Simulation summary

crystal	space group	method	width of the hyperbolic range of photon energy [eV]	chroma C*	lightness L*	redness a*	yellowness b*	least plasma energy over polarisations [eV]
SnPb2Ca	P4/mmm	r²SCAN	0.00	2	93	0.00	2	4.47
BaGe3	P63/mmc	r²SCAN	1.47	1	78	-1	-1	2.53